First-principles data

| compound | space group | method | mean bond length at the Bi site for 4-fold coordination [Å] |
|---|---|---|---|
| CdBiO2Br | P21/m, #11 | PBEsol | 2.226 |